DFT results

With DFT (PBEsol), we obtain for CdHgSSe (R3m) (at 4 GPa) a wavenumber of the lowest-lying optical phonon at the Brillouin zone centre (negative if imaginary) of 15.54 1/cm.
Calculations on a 2D sheet of Ca1 H2 O2 with PBEsol+U yield a wavenumber of the lowest-lying optical phonon at the Brillouin zone centre (negative if imaginary) of 241.3 1/cm.